Calculated properties

When an O vacancy in amorphous Sn-Zn oxide (Sn:Zn = 1:2) is calculated with hybrid DFT (HSE06) (remark: a learned potential made the glass; probably too shallow; leaves out levels buried in the valence band; some of its traps are shallow in r2SCAN, and may ionise in a larger cell), the std. dev. over sites of the occupied defect KS level, charge 0 is 0.35 eV.

We ran HSE06 on r²SCAN geometries on an O atom (bonded to 1 In and 3 Zn; 3.73 Å from the defect) at an O vacancy (charge +2; the missing O was bonded to 4 Zn; nearest metals Zn at 1.9 Å, Zn at 2.1 Å, Zn at 2.4 Å, Zn at 2.9 Å and Zn at 2.9 Å) in amorphous In-Zn-O with In:Zn = 1:3 (remark: such values missed their lab check; a learned potential made the glass; the sign means little, as η is near 1) and found that its C_Q (e²qQ/h) of ¹⁷O is 2.69 MHz.

We ran PBE0-D3(BJ)/SMD//B3LYP-D4 on the aqueous cleavage of the Si-N bond of SiF3-N(SiH3)2 (a cluster model of silicon nitride) by HF (no further explicit waters, etchant at 1 mol/L, associative path) (remark: this method missed its lab check) and found that its Gibbs energy change ΔG for forming the prereaction complex from the separated reactants at 25 °C is 22.9 kJ/mol, its ΔG_TS1 referenced to the separate reactants (Si–F bond making and H transfer, T = 25 °C) is 93.2 kJ/mol, its Gibbs free energy of the intermediate (adduct) relative to the separated reactants at 25 °C is -19.2 kJ/mol, its Gibbs free energy change ΔG on going from the separated reactants to the second TS (Si–N scission) at 25 °C is -10.4 kJ/mol and its relative Gibbs energy of the post-reaction complex (25 °C, separated reactants as zero) is -14.8 kJ/mol.

When gaseous AsH(tBu) (name: (tert-butyl)hydridoarsenic) is calculated with binary-encounter-Bethe (BEB) theory on G0W0 levels//ωB97X-D3(BJ) (remark: not checked against measurements), the electron energy at the ionization cross section maximum is 66 eV.

When vacancy-assisted Sb migration in gold in Fm-3m, No. 225 (on the Au sublattice, in a pair with one Au vacancy) is calculated with DFT (r2SCAN) (remark: this method missed its lab check on differences between solutes), the activation energy of diffusion with equilibrium vacancies is 0.77 eV and the diffusion activation energy at constant vacancy concentration is 0.34 eV.

When the elementary step Al(N(CH3)2)2(C5H5)* → Al(N(CH3)2)2* + C5H5* over IrAl(110) with mixed Al/Ir termination is calculated with RPBE//rev-vdW-DF2 (remark: an adsorbate's ring lies on the surface, and has nearly left its metal; the barrier may be too low, as DFT didn't follow the whole path), the Ea from the adsorbed reactant is 0.43 eV.

We ran DD-PBE0 on HSE06 geometries on a Si_Hf-Zr_Hf pair in ferroelectric orthorhombic hafnium oxide (charge +1, spin 1/2, about C1 symmetry, nucleus: O with 1 Zr at 2.00 Å and 2 Hf at 2.13 to 2.22 Å, 2.84 Å from the atom with the most spin) (remark: the electron may be partly the host's own) and found that its ¹⁷O hyperfine coupling (Axx + Ayy + Azz)/3 is -4.68 MHz, its ¹⁷O anisotropic hfi parameter (A∥ − a)/2 is -4.44 MHz, its CQ(¹⁷O) is 1.65 MHz and its Voronoi spin population of the atom is 0.024 electrons.

We ran r²SCAN with HSE06 band edges on Bi_Se in ordered Mg0.125Zn0.875Se in F-43m, No. 216 (ordered-alloy host, Wyckoff position 16e, coordinated by 4 Zn atoms (mean bond length 2.47 Å)) (remark: this method missed its lab check on levels) and found that its zero-phonon line (ZPL) for hole capture at q = -1 is 1.36 eV, its relaxation energy E_rel (hole capture, initial charge -1) is 0.34 eV, its average phonon energy for hole capture in charge state -1 is 22 meV, its lower bound on the Huang–Rhys factor S for hole capture in charge state -1 is 15.6, its classical energy barrier for hole capture by multiphonon emission at charge -1 is 0.77 eV and its full width at half maximum of the emission band at 300 K for hole capture at charge -1 is 0.32 eV.

When Co_La in hexagonal lanthanum oxide (spin state with total moment 4 μB for defect charge 0 and 3 μB for defect charge -1) is calculated with DFT (r2SCAN), the mass-weighted displacement ΔQ between charge states 0 and -1 is 2.37 amu^½ Å and the ΔR_max between charge states 0 and -1 is 0.19 Å.

When an Al_Ti-F_O pair in rutile titanium dioxide (charge -1, spin 1/2, about C1 symmetry, nucleus: Ti with 6 O at 1.98 to 2.04 Å, with the most spin) is calculated with PBEsol on HSE06 geometries (remark: hardly checked against measurements for such a metal; the orbital term is left out, and may be large), the A_dip(⁴⁷Ti) (A∥ = A_iso + 2A_dip) is 6.43 MHz.

When an As vacancy with added 2 F near the interface of Al2O3 on Ga-terminated GaAs(001) (1.7 Å into the GaAs from interface 1, the upper cation-terminated (001) face of GaAs against Al2O3) is calculated with HISS (remark: one site in one model; the same calculation in HSE06 missed its lab check), the defect transition level (+1/-1) above EV of GaAs is 1.12 eV.

We ran ωB97M-V/SMD//B3LYP-D4 with 12 explicit outer waters on the [Rh(C2H7NO)(H2O)4]3+ cation in aqueous media (octahedral, singlet, ligand bound by 1 alcohol OH and 1 amine N, protonated at coordinated alcohol O; ligand, in any protonation state: ethanolamine) and found that its total IAO charge on the outer water molecules is 0.81 e.

When Mg/Ge co-doped rocksalt GaN with 8.33% Mg and 8.33% Ge on the cation sites (fully relaxed, single Ga40Mg4Ge4N48 SQS) is calculated with r²SCAN+rVV10 (remark: this method missed its lab check), the energy above the wurtzite phase is 756.9 meV per formula unit.

We ran RPBE on rescaled r²SCAN geometries on P trapped at a vacancy of C in Ti2AlC in P63/mmc (P next to 6 Ti, including the vacancy's formation, P taken from PH3 with release of H2, removed C referred to the pure element) (remark: not checked against measurements) and found that its dissolution energy neglecting zero-point vibrations is 1.22 eV and its energy of dissolution (r2SCAN ZPVE included) is 1.08 eV.

When the etch step F(g) → F (on the site's own Ge), with none of the surface's bonds parted (the first reaction of F• near the Ge-Ge back bond of (*Ge)3GeCl) on Cl-terminated Ge(111) (one Cl per surface Ge atom) (supercell cross-section 1.25 nm²) is calculated with r²SCAN+rVV10 (remark: a state is metallic, and so sensitive to the k-mesh; the etchant has already bound at the start; the saddle may be that of another motion), the Ge-F distance at the transition state (a bond that the reaction forms) is 2.09 Å.

We ran r²SCAN+rVV10//rev-vdW-DF2 on the reaction CH3NH2* → CH3* + NH2* on Al-terminated NiAl(100) (remark: not checked against measurements) and found that its reaction energy E_rxn, non-interacting separate adsorbates is -1.71 eV.

We ran DFT (r2SCAN) on an Al_Ga-F_i pair in IGZO in P2/m, No. 10 (cation-ordered cell, M = 1 μB at charge 0, M = 0 μB at charge -1) (remark: such barriers missed their lab check, and real ones can be far lower) and found that its ΔEb for electron capture, q = 0 (classical, from potential energy curves along the configuration coordinate) is 0.51 eV.

We ran DFT-PBEsol on diffusion of the pair of substitutional Mn and a vacancy on Rh sites in bulk CsCl-type RhAl (remark: not checked against measurements) and found that its activation energy for migration is 3.58 eV.

When a Ga atom (bonded to 4 O; 3.50 Å from the defect) at interstitial H (charge -1; as H on metal; nearest metals Ga at 1.6 Å, Ga at 2.9 Å, In at 3.4 Å, In at 3.4 Å and Ga at 3.5 Å) in amorphous In-Ga-O with In:Ga = 1:5 is calculated with HSE06 on r²SCAN geometries (remark: such values missed their lab check; a learned potential made the glass; usually not the lowest form at this charge), the C_Q(⁷¹Ga) is 12.7 MHz.

When P at a vacancy trap on the Ru sublattice of Al3Ru2 in I4/mmm, No. 139 is calculated with RPBE on rescaled r²SCAN geometries (remark: not checked against measurements), the log10 of the vacancy-to-host-atom ratio at which half of the phosphorus is trapped at 100 °C is -52.6, the log10 of the vacancy-to-host-atom ratio at which half of the phosphorus is trapped at 400 °C is -29.5 and the log10 of the vacancy-to-host-atom ratio at which half of the phosphorus is trapped at 800 °C is -18.8.

When a Zn atom (bonded to 4 O; 3.28 Å from the defect) at an O vacancy holding two H (charge +2; as one H on metal and a hydroxyl; the missing O was bonded to 3 In; nearest metals In at 1.9 Å, In at 2.3 Å, In at 2.7 Å, Zn at 3.3 Å and Zn at 3.4 Å) in amorphous In-Zn-O with In:Zn = 1:1 is calculated with HSE06 on r²SCAN geometries (remark: such values missed their lab check; a learned potential made the glass; includes a lasting rearrangement of the glass), the ⁶⁷Zn C_Q is 32.3 MHz.

When a rutile cell of 16 TiO2 formula units with 1 Ti replaced with Er and 1 H inserted interstitially (lowest-energy configuration found, relaxed to zero stress, space group P1, ideal rutile axes with a ≤ b, single domain at 0 K and constant strain) is calculated with r²SCAN+rVV10 with PBEsol's Born charges and ε∞ (remark: this method missed its lab check; the rutile cell can't hold a distortion that may lower it; the cell is polar, so this may be a frozen ferroelectric's response; undoped rutile TiO2 comes out much too soft), the lowest principal static dielectric constant is 166, the median eigenvalue of the static permittivity tensor εs is 218 and the max. principal static k-value is 306.

When Si substituting for S in free-standing monolayer GaS is calculated with hybrid DFT (HSE06) (remark: a lower bound, as the guest's own compounds aren't counted; not checked against measurements), the formation energy of the neutral defect under Ga-rich conditions, with μ_Si referenced to diamond-structure Si is 1.86 eV and the formation energy of the neutral defect under S-rich conditions, with μ_Si referenced to diamond-structure Si is 3.41 eV.

We ran r²SCAN on r²SCAN+rVV10 geometries on reacted Hf(NEtMe)4 (turned into C12H33HfN4 (with H from the slab, on O)) on β-Si3N4(0001) slab terminated by 6.0 OH and 6.0 NH per square nanometer of surface (adsorbed at a surface density of 0.67 × 10¹⁴ per cm²) (remark: the surface is metastable, as it has a lower form; other products may be lower) and found that its ΔVL on adsorption with respect to the adsorbate-free substrate is -1.01 eV.